[HISS] hafnium dioxide (Pca2_1), In at the Hf position, spin magnetic moments of 1 and 0 μB in charge states -2 and -3, respectively (remark: one charge is never the lowest (negative U); the same atoms are lower as another defect): ΔQ in the one-dimensional configuration coordinate diagram (-2/-3) = 5.77 amu^½ Å, maximum ionic displacement between the -2 and -3 charge states = 0.51 Å
[HSE] O interstitial near the amorphous HfO2/amorphous In2O3 interface, interface 1, 0.0 Å into a-HfO2, bonds to 1 Hf + 2 O (q = +2) and to 2 Hf + 1 In (q = -2) (remark: one site in one model; one charge is only metastable; not converged with the cell's size; this method missed its lab check; includes rebonding): ΔQ = (Σ mi ΔR_i²)^½ between charge states 0 and -1 = 19.4 amu^½ Å
[HSE] alpha-quartz SiO2 (P3221), Zr on Si's site next to interstitial O, net spin 0 μB at charge 0 and 1 μB at charge -1: ΔQ in the one-dimensional configuration coordinate diagram (0/-1) = 4.23 amu^½ Å, maximum ionic displacement between the 0 and -1 charge states = 0.47 Å
[r²SCAN] alpha-aluminium oxide (R-3c), complex of Zn at the Al position and the H interstitial, spin magnetic moments of 1 and 0 μB in charge states -1 and -2, respectively (remark: one charge is never the lowest (negative U); the pair isn't bound at some charges): ΔQ in the one-dimensional configuration coordinate diagram (-1/-2) = 2.55 amu^½ Å, maximum ionic displacement between the -1 and -2 charge states = 0.27 Å
[DD-r²SCAN] HZO (Pc), complex of Y at the Zr position and an O vacancy, O position, neighbour shell 1 Hf + 2 Zr averaging 2.11 Å, spin moment 1 μB at q = -2, 0 μB at q = -3 (remark: one charge is never the lowest (negative U); the pair isn't bound at some charges): ΔQ in the one-dimensional configuration coordinate diagram (-2/-3) = 4.12 amu^½ Å, maximum ionic displacement between the -2 and -3 charge states = 0.37 Å
[DD-r²SCAN] diamond (carbon), Rh at a substitutional site, spin magnetic moments of 0 and 1 μB in charge states +1 and 0, respectively: ΔQ in the one-dimensional configuration coordinate diagram (+1/0) = 1.44 amu^½ Å, maximum ionic displacement between the +1 and 0 charge states = 0.14 Å
[HSE] 4H-silicon carbide, complex of S at the C position and the N interstitial, hexagonal C site, spin moment 0 μB in charge state +1 and 1 μB in charge state 0, metastable in charge state 0 (remark: one charge is never the lowest (negative U)): ΔQ in the one-dimensional configuration coordinate diagram (+1/0) = 1.22 amu^½ Å, maximum ionic displacement between the +1 and 0 charge states = 0.19 Å
[HSE] germanium, complex of As at a substitutional site and C at a substitutional site, spin magnetic moments of 0 and 1 μB in charge states +1 and 0, respectively (remark: the pair isn't bound at some charges): ΔQ in the one-dimensional configuration coordinate diagram (+1/0) = 5.38 amu^½ Å, maximum ionic displacement between the +1 and 0 charge states = 0.58 Å